Computed values

a photodiode's simulation (drift-diffusion from r2SCAN and HSE06, with an input set by hand) gives orthorhombic Y₂GaSbO₇ in Imma (wavelength: 248, thickness: 2000, diameter: 50, bias: 3, gap: HSE06, bands: semilocal, shift: -0.8) (remark: with an input set by hand) a photodiode 3 dB bandwidth of 3.75 GHz, a QE (λ = 248 nm) of 100 %, a product of 3 dB bandwidth and QE of 3.75 GHz and a saturation current density J_sat of 419.0 A/cm².